{"compound": "Sc2NiIn", "space_group": "P4/mmm, no. 123", "system": "neutral In vacancy, pure-element reservoirs, 32-atom supercell", "method": "HSE06 hybrid DFT", "remark": "doubtful: it includes the strain energy of another functional's geometry", "E_form [eV]": 2.09}
{"compound": "half-Heusler YbPtSb", "system": "neutral Yb-on-Pt antisite, pure-element reservoirs, 24-atom supercell", "method": "r2SCAN meta-GGA", "remark": "doubtful", "E_form [eV]": 2.62}
{"compound": "Si3C", "space_group": "Cmcm, no. 63", "system": "neutral Si vacancy (next to 2 C), 32-atom supercell, C-rich conditions", "method": "r2SCAN meta-GGA", "E_form [eV]": 3.74}
{"compound": "Cs2GeSe4", "space_group": "P-1", "system": "neutral Se-on-Ge antisite, 28-atom cell, from the pure elements", "method": "DFT (PBEsol)", "E_form [eV]": 1.80}